HSE06//r2SCAN+rVV10 run on Si(111), with one H on each top Si atom, after replacing 5.2 H per nm² by I, reaction H(surface) + 1/2 I2(g) → I(surface) + 1/2 H2(g), 1.15 nm² cell (remark: r2SCAN+rVV10 missed its lab check on metals) finished: coverage-averaged reaction energy, 0 → this coverage = -0.63 eV
r2SCAN run on amorphous form of InGaZnO4, In atom (neighbours O at 2.10, 2.15, 2.18, 2.23, 2.24 and 2.34 Å; nearest metal Ga at 2.98 Å; 4.17 Å from the defect) at interstitial H (charge 0; as H on metal; nearest metals Zn at 1.7 Å, In at 1.9 Å, Ga at 2.8 Å, Zn at 2.8 Å and In at 2.9 Å) (remark: a learned potential made the glass; the structure isn't a minimum in HSE06; this form is never the stable one in HSE06) finished: s-projected atomic spin population (PAW sphere) = -0.001 electrons, on-site p spin magnetisation within the PAW radius = -0.001 electrons, n_d↑ − n_d↓ in the atom's PAW sphere = 0.001 electrons
optB88-vdW//r2SCAN+rVV10 run on bare Mo(110) surface, reaction [C6H5N]H* + SiH2(NEt2)2 → [C6H5N]SiH2(NEt2)* + HNEt2 (SiH2(NEt2)2 = bis(diethylamino)silane) at a full inhibitor layer of aniline (bound by aniline → C6H6N* + ½ H2; 2.6 per nm²), lateral cell area: 1.54 nm² (remark: not checked against measurements) finished: adsorbed-product state energy with respect to the isolated reactants = -0.41 eV, reaction energy between isolated reactants and isolated products = 0.00 eV
r2SCAN+rVV10 run on hydroxylated monoclinic ZrO2(-111) surface bearing 4.5 bridging OH/nm², after 0.8 OH/nm² were substituted by F, reaction OH(surface) + HF(g) → F(surface) + H2O(g), lateral cell area of 1.33 nm² (remark: not checked against measurements) finished: coverage-averaged reaction energy, 0 → this coverage = -0.56 eV
r2SCAN-D4/SMD//B3LYP-D4 run on breaking of the germanium–germanium bond in Ge(SiH3)2(OH)-GeH3 (a molecular model of SiGe) by the OH⁻ ion in water, explicit solvation by 3 further H2O, 1 mol dm⁻³ etchant, by an associative mechanism (remark: this method missed its lab check) finished: free energy of the pre-reaction complex with respect to the isolated reactants at 25 °C = 2.7 kJ/mol, activation free energy ΔG‡ from the isolated reactants to TS1 at 25 °C (H transfer with formation of the Ge-O bond) = 28.4 kJ/mol, Gibbs free energy of the first intermediate (adduct) relative to the separated reactants at 25 °C = 30.7 kJ/mol, G(TS2) − G(separated reactants) for the Ge–Ge bond-breaking step at 25 °C = 88.6 kJ/mol, Gibbs free energy of the second intermediate (bond cleaved, new group on the central atom) relative to the separated reactants at 25 °C = 57.3 kJ/mol, ΔG‡ for H transfer via TS3 measured from the separated reactants at 25 °C = 68.2 kJ/mol
HSE06 at r2SCAN's lattice run on α-quartz silica, native Si interstitial (Si_i), q = +2, point group C1 (remark: further local modes may be missing) finished: d_min(Si–O) at the defect = 1.611 angstrom
RPBE + transition-state theory with r2SCAN vibrations run on calcium disilicide (CaSi2) in R-3m, no. 166, at stoichiometry (remark: the same calculation in r2SCAN missed its lab check on diffusion in compounds; a lower path may exist) finished: in-plane (basal) diffusion activation energy Q at 300 °C for net transport of entire formula units (not tracer diffusion) = 1.92 eV, log10[D_f.u. (cm² s⁻¹)] for net mass transport, not tracer diffusion, at 100 °C, ⊥ c = -25.9, log10[D_f.u. (cm² s⁻¹)] for net mass transport, not tracer diffusion, at 300 °C, ⊥ c = -16.9, log10[D_f.u. (cm² s⁻¹)] for net mass transport, not tracer diffusion, at 400 °C, ⊥ c = -14.4
rev-vdW-DF2 with HSE06 band edges run on gallium antimonide (GaSb), Al on the Ga site (AlGa), μ_i = μ_i(pure element) for every species (remark: an unsure finite-size correction; not checked against measurements) finished: ΔH_f (E_F = E_VBM + E_g/2) = -0.06 eV, equilibrium charge state for a mid-gap Fermi level = 0.00 e
transition-state theory on optB88-vdW//r2SCAN+rVV10 run on bare Co(0001) surface, reaction Ru(tmm)(CO)3 → Ru(tmm)(CO)2* + CO* (Ru(tmm)(CO)3 = tricarbonyl(trimethylenemethane)ruthenium) at a full inhibitor layer of acetic acid (bound by AcOH → C2H3O2* + ½ H2; 6.8 per nm²), less one molecule per cell,, lateral cell area 1.47 nm², under 10 Pa of gas (remark: not checked against measurements; a spectator ligand has slipped on or left its metal; from a constrained structure, not a true saddle; other bonds change too; the inhibitors move aside, over an unknown barrier; the product can fall back, so it assumes a further step that takes 1 s; the top may be a constrained point on the way into the layer; with estimated vibrations) finished: base-10 logarithm of the per-site net rate in s⁻¹ at 150 °C, assuming no competing reactions = -24.0, base-10 logarithm of the per-site net rate in s⁻¹ at 250 °C, assuming no competing reactions = -22.4, base-10 logarithm of the per-site net rate in s⁻¹ at 350 °C, assuming no competing reactions = -21.3
ωB97X-D3(BJ) run on gaseous MoO2(NH2)⁺, singlet, cation of: amidodioxomolybdenum finished: Hirshfeld charge q(Mo) = 1.30 e, partial charge per O atom (Hirshfeld) = -0.22 e, net charge on the amido ligand from Hirshfeld population analysis = 0.13 e
r2SCAN+rVV10//rev-vdW-DF2 run on Rh(CH2CHCH2)(CO)* decomposition to Rh(CO)* + CH2CHCH2* on an Si-terminated MnP-type RhSi(011) slab with axes labelled so that b < a < c (remark: the same calculation in rev-vdW-DF2 missed its lab check; only an estimate, as no saddle converged) finished: activation barrier relative to the adsorbed reactant = 0.55 eV
r2SCAN+rVV10 run on aluminum at the coherent interface between copper (111) and bilayer hexagonal BN, most open Cu site, solute density 1/0.66 nm⁻², coincidence cell 1:1, twist 0°, ε(BN) = 0.7%, 0.7% (remark: not checked against measurements; an idealized interface, with no sites tried inside the BN) finished: energy of the segregated solute minus that of the solute on a substitutional site in bulk Cu = -0.09 eV